Ga<sub>4</sub>B<sub>3</sub>N<sub>6</sub>P (No. 160)
functional: PET-OMat-S (machine-learned potential)
wavenumber of the lowest-lying optical phonon at the Brillouin zone centre (negative if imaginary): -54.37 cm-1

ZrRhAs (No. 129)
functional: r2SCAN
formation enthalpy: -0.54 eV/atom

Ru<sub>2</sub>Pt<sub>2</sub>Ni<sub>5</sub> (No. 12), in the Fe<sub>2</sub>Pt<sub>2</sub>Ni<sub>5</sub> lattice
functional: PBEsol
average distance from each atom to its closest neighbor: 2.471 angstrom
average nearest-neighbor distance at the 12-coordinate Ru site: 2.547 angstrom

Ca<sub>6</sub>AlSnO<sub>2</sub> (No. 225)
functional: SCAN
electronic density of states near the Fermi level (within about 0.2 eV): 0.572 states/eV per atom